Calculated properties

substrate-free ZrO2 film 6 cation layers thick, cut parallel to the (-111) plane of the monoclinic P21/c crystal, unpassivated, 44 Å² cell containing 1 Ba_Zr and 1 oxygen vacancy, dopants in the first cation layer at the surface / r²SCAN+rVV10 (remark: not checked against measurements) / mean effective coordination number (ECoN) of Ba 5.0 / avg. bond length (Ba) 2.583 Å / average q_Bader(Ba) 1.61 e / smallest separation between barium and a vacant oxygen site 1.78 Å / mean change of the bond vectors well away from the dopants 0.00 Å